TASK predicts that a Ga vacancy near the interface of Al2O3 on In0.5Ga0.5As(110) (5.0 Å into the In0.5Ga0.5As from interface 1, the upper (110) face of In0.5Ga0.5As against Al2O3, at a site bonded to 4 As) (remark: one site in one model; a metastable level in HSE06; includes a wider rearrangement of the stack; not converged with the cell's size; the same calculation in HSE06 missed its lab check) has an energy of the -2/-3 transition level relative to the valence-band edge of In0.5Ga0.5As of 0.21 eV.